crystal  space group  case  functional  remark  result  expt.
Ba2SrCaO4  P2/m  +5.4% shear strain between [100] and [010]  MACE-MPA-0+D3(BJ) (machine-learned potential)  -  E(ε) − E(0) 7.687 meV/atom; τ 2.490 GPa  -
ZrAl₂Mn₃  P4/mmm, No. 123  -  PET-OMat-S (machine-learned potential)  doubtful: it relaxed to a cell whose proportions differ from the given one's by over 8%  ΔE_f -0.19 eV atom⁻¹  -
RbKPdBr₄  Pmmm, No. 47  -  DFT-PBEsol  doubtful  ε_∞ (isotropic average) 3.124; orientationally averaged refractive index in the long-wavelength limit 1.767  -
SnHg₂MgTe₄  I4̄, No. 82  -  DFT-r2SCAN  without LO-TO splitting  highest Γ-point phonon frequency 226 1/cm  -
InBAl₂Sb₄  I4̄, No. 82  -  vdW-DF2  -  cell volume per atom 30.4 Å³/atom  -
R-diniobium pentoxide  -  uniaxial strain ∥ [001]: -3%, transverse dimensions constant  DFT-r2SCAN  -  ε_s 55.1  unstrained Nb2O5 (amorphous): static permittivity = 41.4 (ac value)
ZrRuIrIn  I4̄m2, No. 119  -  DFT-PBEsol  -  cell volume per atom 16.6 Å³/atom  -
CsRbK₂Br₄  P2/m, No. 10  -  DFT-HSE06  -  ΔE_f -1.93 eV atom⁻¹  -